Computed values

Fe4Zn3 (I4/mmm), (001) surface, 10.0 Å film; r²SCAN (remark: doubtful); surface energy γ 1.16 J/m2
Pd5Pt7Al4 (Amm2); LDA (remark: doubtful: it includes the strain energy of another functional's geometry); energy of mixing ΔE_mix (reference states: Pt3Al and Pd3Al, both in space group P4/mbm) -7.088 meV atom⁻¹
Ru2Si, (010) film, about 8 Å thick, with W for the outermost Ru; optB88-vdW; average DOS within approximately ±0.2 eV of the Fermi level 0.824 states/eV per atom
Ca3MgN (#221); LDA; average DOS within approximately ±0.4 eV of the Fermi level 0.686 states/eV per atom